Calculated properties

With r2SCAN meta-GGA, we obtain for tetragonal Zr2Rh2Sn (P4/mbm) a modulus of rigidity of 51.5 GPa, a Young's modulus E of 139 GPa, a Poisson ratio (ν) of 0.35, a crystal density of 9.03 g/cc, a hydrostatic bulk modulus of 158 GPa and a universal anisotropy index A^U of 0.14.
With r2SCAN meta-GGA, we obtain for tetragonal LaTiIr (P4/nmm) a bare conduction-electron plasma energy Ep of 4.33 eV, a minimum unscreened plasma energy over polarizations of 4.10 eV, a lowest plasmon energy ħω_pl of 11.97 eV, a solar absorptance of an opaque sample of 46 %, a fraction of daylight transmitted by a 10-nm-thick film of 28 % and an energy width ΔE of the hyperbolic window of 0.00 eV.
Calculations on the 119Sn Mössbauer spectrum of Y2Pt3AgSn4 (P-4m2) with r2SCAN meta-GGA yield a ⟨δ⟩ relative to CaSnO3 or SnO2 of 1.52 mm/s.
With r2SCAN+rVV10, we obtain for hexagonal BaNi (P6_3/mmc) a spectral position of the reflectivity minimum of 660 nm and a minimum reflectance of the dip of 42 %.
Calculations on monoclinic C14H12BClN2O2 (C2/m) with r2SCAN+rVV10 yield a conduction-band effective mass of 27.00 m_e.
Calculations on tetragonal Sr2Au3Ga4Sn (P-4m2) with r2SCAN meta-GGA yield a density of states at the Fermi level of 0.37 per eV per atom.
With r2SCAN meta-GGA, we obtain for Y2Ni3PtGa4 (P-4m2) a minimum nickel–gallium bond distance d_min of 2.33 Å, a minimum platinum–gallium bond distance d_min of 2.47 Å and a minimum yttrium–nickel bond distance d_min of 3.04 Å.
Calculations on cubic double perovskite Ba2MgOsO6 with r2SCAN meta-GGA yield an unsigned on-site spin magnetic moment (Os, w/ SOC) of 0.85 Bohr magnetons and a net spin magnetic moment including spin–orbit interaction of 1.92 μB per formula unit.